Relaxed structures from a DFT study of As on In's site at the In core of the 90° Shockley partial in InP (F-43m)

They can include metastable forms and reference structures, such as a clean host or a free molecule. Learned potentials proposed many of the starting structures, and made any amorphous part.

The defect in the dipole's cell (AsIn287P288, charge +3, net moment 1 μB), relaxed in r2SCAN:
576
Lattice="20.4103 -20.5032 0.021 22.9027 20.5032 -0.0398 0 0 16.707" pbc="T T T"
P 21.208 -17.519 0.019
In 23.59 -16.639 0.028
P 16.277 -14.095 0.016
P 23.498 -14.088 0.015
In 18.695 -13.241 0.015
P 11.418 -10.667 0.03
In 30.707 -6.424 0.017
In 9.034 -6.261 0.029
P 30.786 -3.861 0.003
P 37.699 -3.932 0
P 9.053 -3.636 0.044
In 3.967 -2.982 0.022
In 1.087 0.432 0.022
P 36.874 2.934 -0.002
P 7.882 3.138 0.017
In 39.287 3.849 -0.019
P 17.403 6.385 -0.012
P 24.604 6.434 -0.013
P 31.878 6.364 0.041
In 34.302 7.248 -0.001
In 19.804 7.257 -0.014
In 27.028 7.289 -0.002
P 12.649 9.786 -0.015
P 19.831 9.81 -0.003
P 27.08 9.858 -0.004
In 15.045 10.627 0.026
In 22.23 10.684 -0.011
In 29.502 10.732 0.013
P 22.186 13.243 -0.013
P 29.513 13.319 -0.004
In 17.397 14.025 -0.006
In 24.591 14.099 -0.015
P 24.464 16.659 -0.028
In 19.644 17.492 -0.026
P 3.521 -0.441 0.098
In 31.86 3.783 0.112
P 15.01 13.172 0.084
In 7.763 0.655 0.172
In 33.19 -3.086 0.287
P 33.935 -0.616 0.905
P 36.007 -0.63 1.748
P 12.819 -3.799 2.023
P 30.044 -0.493 1.998
P 15.747 -0.448 1.994
P 22.933 -0.427 2.04
In 18.178 0.423 2.028
In 25.38 0.451 1.979
As 10.979 0.581 1.953
In 13.814 3.852 2.04
In 9.049 7.305 2.042
P 17.62 -17.51 2.101
In 20.024 -16.646 2.112
P 19.907 -14.094 2.103
P 27.059 -14.004 2.093
In 15.027 -13.276 2.106
In 22.307 -13.233 2.106
P 15.038 -10.695 2.1
P 22.285 -10.679 2.09
P 29.449 -10.668 2.076
In 31.86 -9.888 2.082
In 10.211 -9.767 2.119
In 17.466 -9.838 2.097
In 24.679 -9.809 2.09
P 31.85 -7.357 2.086
P 17.529 -7.269 2.091
P 24.723 -7.257 2.078
P 10.24 -7.169 2.115
In 12.695 -6.373 2.063
In 19.955 -6.414 2.083
In 27.124 -6.415 2.078
P 20.109 -3.852 2.076
P 27.23 -3.859 2.064
P 5.247 -3.807 2.111
In 36.519 -3.143 2.103
In 15.303 -2.983 2.057
In 22.533 -2.97 2.064
In 29.627 -3.034 2.086
In 7.667 -2.921 2.129
In 40.847 0.445 2.055
P 11.416 2.908 2.055
P 4.361 2.988 2.098
P 18.476 2.968 2.056
P 25.697 2.998 2.052
In 35.539 3.718 2.085
In 28.156 3.83 2.067
In 20.885 3.853 2.056
In 6.682 3.978 2.115
P 35.503 6.317 2.075
P 13.806 6.392 2.064
P 20.992 6.406 2.072
P 28.237 6.399 2.079
In 16.217 7.23 2.074
In 30.671 7.243 2.132
In 23.4 7.282 2.074
P 16.233 9.776 2.104
P 23.439 9.841 2.078
P 30.705 9.83 2.1
In 18.627 10.648 2.085
In 25.852 10.701 2.08
P 18.585 13.201 2.091
P 25.826 13.265 2.074
In 20.972 14.079 2.076
In 28.241 14.129 2.079
P 20.843 16.636 2.063
In 23.228 17.507 2.06
P 22.848 20.055 2.074
In 34.232 -6.537 2.218
In 4.691 0.441 2.195
P 33.027 2.887 2.25
P 7.174 -0.386 2.346
P 34.171 -4.002 2.408
In 32.348 0.418 2.647
P 12.244 -0.348 3.764
In 28.823 0.432 4.031
In 37.085 0.426 3.999
In 11.579 -2.899 4.071
P 26.435 -0.436 4.117
P 39.569 -0.441 4.073
In 21.743 0.439 4.134
In 14.669 0.485 4.075
P 14.941 3.01 4.136
P 22.059 2.986 4.143
In 39.284 3.835 4.143
In 17.344 3.859 4.146
In 24.488 3.858 4.14
In 10.219 3.951 4.144
P 10.255 6.476 4.113
In 12.653 7.286 4.149
P 24.453 16.649 4.15
In 19.643 17.523 4.139
P 21.217 -17.52 4.202
In 23.602 -16.647 4.219
P 16.273 -14.109 4.191
P 23.497 -14.098 4.196
In 18.691 -13.252 4.191
In 25.876 -13.215 4.207
P 11.418 -10.678 4.2
P 18.679 -10.692 4.181
P 25.85 -10.675 4.182
In 28.248 -9.858 4.169
In 13.84 -9.799 4.188
In 21.091 -9.833 4.18
P 21.147 -7.275 4.167
P 28.254 -7.322 4.167
P 13.884 -7.213 4.177
In 30.666 -6.586 4.18
In 16.33 -6.389 4.174
In 23.551 -6.401 4.166
In 9.026 -6.255 4.204
P 30.646 -4.065 4.158
P 37.709 -3.908 4.204
P 16.459 -3.817 4.179
P 23.691 -3.845 4.153
P 9.042 -3.629 4.209
In 3.953 -2.998 4.199
In 18.922 -2.983 4.16
In 26.097 -2.983 4.15
P 19.284 -0.436 4.154
In 1.121 0.435 4.19
P 29.348 2.951 4.177
P 36.845 2.969 4.155
P 7.843 3.118 4.176
P 17.404 6.403 4.165
P 24.603 6.42 4.156
P 31.872 6.355 4.244
In 34.303 7.233 4.168
In 19.807 7.261 4.159
In 27.027 7.281 4.163
P 12.644 9.818 4.16
P 19.83 9.811 4.169
P 27.077 9.851 4.166
In 15.054 10.611 4.2
In 22.228 10.681 4.166
In 29.499 10.728 4.181
P 22.183 13.237 4.163
P 29.508 13.315 4.166
In 17.399 14.041 4.184
In 24.585 14.093 4.161
P 3.535 -0.454 4.255
In 31.844 3.773 4.332
P 15.031 13.147 4.257
In 8.309 0.615 4.449
In 32.931 -3.121 4.487
P 32.251 -0.632 5.124
In 10.824 0.627 5.676
P 30.169 -0.629 5.941
P 36.125 -0.503 6.144
P 20.116 -3.853 6.238
P 12.727 -3.689 6.242
In 29.589 -3.124 6.232
In 22.538 -2.974 6.241
P 22.911 -0.431 6.223
In 18.09 0.432 6.243
In 40.818 0.431 6.167
In 25.332 0.463 6.225
P 18.47 2.971 6.239
P 25.672 3.005 6.239
P 11.423 3.059 6.184
In 20.888 3.847 6.235
In 13.794 3.914 6.206
In 28.118 3.856 6.237
P 13.834 6.446 6.232
P 20.99 6.403 6.246
In 9.06 7.288 6.222
In 23.4 7.27 6.244
P 25.808 13.244 6.249
In 20.981 14.095 6.249
P 20.845 16.654 6.231
In 23.232 17.521 6.239
P 22.856 20.07 6.233
P 17.597 -17.521 6.276
In 20.01 -16.662 6.29
P 19.899 -14.107 6.283
P 27.079 -14.052 6.292
In 15.068 -13.235 6.281
In 22.301 -13.247 6.287
P 15.057 -10.667 6.271
P 22.279 -10.691 6.271
P 29.455 -10.676 6.254
In 31.859 -9.874 6.276
In 10.215 -9.774 6.287
In 17.482 -9.825 6.267
In 24.672 -9.818 6.271
P 17.54 -7.263 6.251
P 24.712 -7.269 6.259
P 31.852 -7.337 6.289
P 10.232 -7.176 6.287
In 19.964 -6.411 6.253
In 27.114 -6.444 6.259
In 12.666 -6.302 6.252
P 27.195 -3.893 6.25
P 5.209 -3.846 6.282
In 36.514 -3.05 6.277
In 7.61 -2.933 6.296
In 15.243 -2.946 6.266
P 15.585 -0.389 6.29
P 4.377 2.989 6.286
In 35.632 3.842 6.284
In 6.733 3.911 6.301
P 28.224 6.417 6.259
P 35.551 6.404 6.26
In 16.239 7.264 6.259
In 30.657 7.264 6.309
P 16.246 9.803 6.29
P 23.432 9.829 6.252
P 30.699 9.842 6.275
In 18.642 10.655 6.26
In 25.845 10.682 6.254
P 18.601 13.203 6.264
In 28.22 14.098 6.252
In 34.244 -6.528 6.361
P 7.028 -0.434 6.411
In 4.643 0.44 6.362
P 33.212 2.94 6.432
P 34.196 -3.986 6.482
In 33.842 0.464 6.823
P 10.705 -0.423 8.062
P 26.627 -0.427 8.238
In 29.12 0.439 8.181
In 37.36 0.403 8.178
In 28.279 -9.812 8.342
P 21.148 -7.266 8.344
P 28.31 -7.262 8.347
P 13.888 -7.219 8.323
In 16.336 -6.41 8.335
In 23.553 -6.392 8.345
P 16.48 -3.847 8.313
P 23.703 -3.833 8.331
In 18.932 -2.996 8.324
In 26.111 -2.957 8.332
In 11.3 -2.939 8.277
P 19.317 -0.453 8.289
P 39.749 -0.455 8.299
In 21.74 0.444 8.298
P 22.059 2.989 8.326
P 29.38 2.98 8.305
P 14.946 3.133 8.325
In 39.286 3.847 8.338
In 10.278 3.939 8.276
In 17.369 3.897 8.328
In 24.483 3.87 8.328
P 17.428 6.436 8.346
P 24.593 6.423 8.339
P 10.256 6.468 8.307
In 12.656 7.28 8.322
In 19.829 7.282 8.338
P 12.654 9.809 8.334
P 27.054 9.832 8.349
In 22.239 10.694 8.342
P 22.19 13.251 8.34
P 29.45 13.254 8.348
In 17.402 14.031 8.348
In 24.594 14.104 8.339
P 24.467 16.662 8.327
In 19.65 17.494 8.329
P 21.222 -17.521 8.378
In 23.61 -16.65 8.392
P 16.277 -14.098 8.374
P 23.511 -14.095 8.373
In 18.695 -13.244 8.371
In 25.889 -13.194 8.369
P 11.414 -10.666 8.382
P 18.679 -10.684 8.358
P 25.877 -10.649 8.355
In 13.838 -9.801 8.354
In 21.09 -9.826 8.357
In 8.958 -6.368 8.38
In 30.71 -6.428 8.367
P 30.788 -3.863 8.355
P 37.703 -3.927 8.354
P 8.873 -3.799 8.387
In 3.97 -2.978 8.381
In 1.123 0.431 8.388
In 14.626 0.629 8.443
P 36.872 2.935 8.353
P 7.941 2.994 8.353
P 31.876 6.362 8.394
In 34.301 7.248 8.352
In 27.016 7.269 8.351
P 19.841 9.83 8.351
In 15.051 10.641 8.379
In 29.474 10.684 8.366
P 15.014 13.183 8.437
P 3.563 -0.437 8.478
In 8.256 0.437 8.461
In 31.859 3.781 8.465
In 33.191 -3.087 8.64
P 33.932 -0.615 9.258
In 11.931 0.651 10.003
P 36.004 -0.629 10.102
P 12.75 -3.736 10.3
In 25.381 0.451 10.323
P 27.087 -14.062 10.441
P 15.033 -10.687 10.447
P 22.289 -10.681 10.443
P 29.452 -10.665 10.43
In 31.862 -9.883 10.436
In 17.463 -9.839 10.443
In 24.684 -9.808 10.44
P 31.851 -7.352 10.441
P 17.527 -7.271 10.429
P 24.726 -7.257 10.432
In 19.953 -6.415 10.429
In 27.129 -6.42 10.433
In 12.672 -6.327 10.395
P 20.11 -3.852 10.414
P 27.233 -3.862 10.419
In 15.268 -2.979 10.382
In 22.534 -2.968 10.411
In 29.629 -3.037 10.439
P 15.826 -0.46 10.4
P 30.042 -0.494 10.35
P 22.934 -0.425 10.372
In 18.24 0.436 10.398
In 40.855 0.447 10.409
P 18.488 2.983 10.414
P 25.697 2.997 10.405
P 11.419 3.105 10.383
In 35.537 3.72 10.439
In 28.156 3.828 10.42
In 6.756 3.899 10.418
In 20.895 3.86 10.416
In 13.794 3.983 10.425
P 35.5 6.32 10.429
P 20.999 6.413 10.427
P 28.235 6.395 10.434
P 13.843 6.5 10.429
In 9.055 7.306 10.387
In 16.255 7.282 10.438
In 23.405 7.286 10.43
P 23.439 9.844 10.433
In 18.646 10.671 10.442
In 25.851 10.702 10.436
P 18.596 13.22 10.446
P 25.823 13.266 10.431
In 20.983 14.09 10.433
In 28.238 14.128 10.44
P 20.853 16.645 10.42
In 23.24 17.511 10.419
P 22.858 20.057 10.427
P 17.625 -17.509 10.455
In 20.03 -16.647 10.464
P 19.911 -14.095 10.457
In 15.022 -13.27 10.457
In 22.312 -13.235 10.456
In 10.211 -9.773 10.477
P 10.231 -7.18 10.466
P 5.246 -3.808 10.475
In 36.52 -3.14 10.457
In 7.662 -2.913 10.518
In 4.836 0.442 10.528
P 4.402 2.978 10.451
In 30.67 7.237 10.488
P 16.253 9.818 10.462
P 30.703 9.822 10.455
In 34.233 -6.534 10.573
P 33.025 2.887 10.604
P 7.327 -0.361 10.693
P 34.171 -3.999 10.763
In 32.346 0.418 11
P 12.317 -0.413 12.308
P 39.567 -0.439 12.421
In 28.821 0.431 12.383
In 37.083 0.427 12.351
P 16.271 -14.105 12.539
P 23.505 -14.1 12.545
In 18.69 -13.249 12.539
In 25.887 -13.223 12.527
P 18.677 -10.688 12.53
P 25.855 -10.681 12.528
In 28.255 -9.867 12.529
In 13.835 -9.785 12.531
In 21.089 -9.83 12.528
P 21.144 -7.271 12.516
P 28.256 -7.329 12.525
P 13.874 -7.196 12.506
In 30.667 -6.587 12.537
In 16.328 -6.401 12.512
In 23.548 -6.397 12.515
P 30.645 -4.066 12.514
P 16.464 -3.835 12.486
P 23.689 -3.841 12.502
In 18.925 -2.988 12.497
In 26.096 -2.982 12.502
In 11.636 -2.905 12.454
P 19.347 -0.448 12.506
P 26.431 -0.434 12.467
In 1.15 0.437 12.528
In 14.722 0.424 12.502
In 21.787 0.442 12.485
P 14.927 2.983 12.471
P 22.07 2.991 12.5
P 29.348 2.951 12.532
P 36.845 2.971 12.508
P 7.893 3.091 12.536
In 17.323 3.849 12.5
In 39.283 3.837 12.492
In 24.496 3.863 12.495
In 10.249 3.989 12.494
P 17.412 6.399 12.522
P 24.607 6.424 12.513
P 10.256 6.51 12.479
In 34.303 7.236 12.525
In 12.655 7.315 12.516
In 19.812 7.261 12.516
In 27.03 7.285 12.518
P 12.646 9.843 12.523
P 19.836 9.813 12.525
P 27.08 9.855 12.521
In 22.233 10.685 12.523
In 29.502 10.732 12.534
P 22.19 13.242 12.521
P 29.516 13.319 12.523
In 17.403 14.047 12.54
In 24.592 14.098 12.52
P 24.466 16.655 12.512
In 19.645 17.526 12.493
P 21.23 -17.519 12.551
In 23.618 -16.65 12.552
P 11.417 -10.675 12.559
In 9.035 -6.252 12.559
P 37.711 -3.902 12.558
P 9.077 -3.633 12.574
In 3.969 -2.993 12.561
P 3.576 -0.446 12.559
P 31.872 6.356 12.601
In 15.059 10.624 12.559
P 15.034 13.158 12.615
In 31.843 3.774 12.688
In 32.93 -3.12 12.842
In 8.392 0.599 12.881
P 32.248 -0.631 13.479
In 10.909 0.628 14.198
P 30.166 -0.628 14.295
P 36.124 -0.503 14.496
In 40.818 0.433 14.51
P 11.431 3.097 14.545
P 17.597 -17.519 14.624
In 20.009 -16.658 14.632
P 19.897 -14.103 14.631
P 27.073 -14.026 14.635
In 15.068 -13.231 14.63
In 22.299 -13.243 14.628
P 15.055 -10.663 14.615
P 22.276 -10.687 14.62
P 29.457 -10.684 14.623
In 31.857 -9.87 14.641
In 10.218 -9.764 14.649
In 17.481 -9.824 14.617
In 24.67 -9.817 14.612
P 17.536 -7.261 14.599
P 24.709 -7.267 14.608
P 31.85 -7.335 14.649
P 10.246 -7.162 14.645
In 19.96 -6.411 14.603
In 27.112 -6.443 14.611
In 12.689 -6.326 14.619
P 20.113 -3.852 14.585
P 27.192 -3.891 14.604
P 5.25 -3.827 14.647
P 12.794 -3.732 14.603
In 29.586 -3.123 14.586
In 15.299 -2.986 14.596
In 22.536 -2.973 14.593
In 36.512 -3.05 14.63
P 15.747 -0.454 14.628
P 22.925 -0.43 14.587
In 18.184 0.425 14.6
In 25.342 0.465 14.583
P 4.373 2.994 14.637
P 18.476 2.97 14.586
P 25.678 3.009 14.595
In 35.633 3.843 14.638
In 6.713 3.948 14.594
In 13.816 3.906 14.551
In 20.889 3.85 14.589
In 28.121 3.862 14.592
P 13.84 6.439 14.585
P 20.994 6.405 14.604
P 28.228 6.423 14.614
P 35.552 6.404 14.614
In 9.067 7.278 14.594
In 16.241 7.261 14.611
In 23.403 7.276 14.602
P 16.248 9.8 14.645
P 23.44 9.835 14.609
P 30.704 9.852 14.63
In 18.643 10.653 14.614
In 25.854 10.692 14.611
P 18.601 13.201 14.618
P 25.825 13.255 14.607
In 20.981 14.095 14.604
In 28.239 14.114 14.611
P 20.844 16.653 14.585
In 23.23 17.522 14.591
P 22.856 20.072 14.561
In 34.242 -6.526 14.718
In 7.673 -2.945 14.671
In 4.603 0.441 14.691
In 30.659 7.273 14.665
P 34.195 -3.985 14.837
P 7.014 -0.441 14.769
P 33.213 2.94 14.786
In 33.842 0.464 15.177
In 29.121 0.441 16.537
In 37.362 0.402 16.529
P 39.752 -0.455 16.646
P 26.627 -0.425 16.598
P 11.982 -0.23 16.62
P 14.912 2.99 16.646
In 25.869 -13.177 16.71
P 18.676 -10.68 16.712
P 25.869 -10.636 16.704
In 13.848 -9.817 16.711
In 21.088 -9.823 16.709
In 28.274 -9.808 16.698
P 21.142 -7.263 16.698
P 28.307 -7.259 16.701
P 13.905 -7.242 16.688
In 16.348 -6.417 16.698
In 23.55 -6.393 16.697
P 16.497 -3.857 16.682
P 23.698 -3.833 16.685
In 18.944 -3.002 16.682
In 26.106 -2.955 16.685
In 11.574 -2.835 16.699
P 19.348 -0.461 16.671
In 21.76 0.445 16.669
In 14.522 0.467 16.656
P 22.065 2.992 16.679
P 29.382 2.982 16.659
In 17.326 3.837 16.675
In 10.303 3.886 16.657
In 24.488 3.878 16.683
P 10.255 6.422 16.689
In 12.654 7.253 16.677
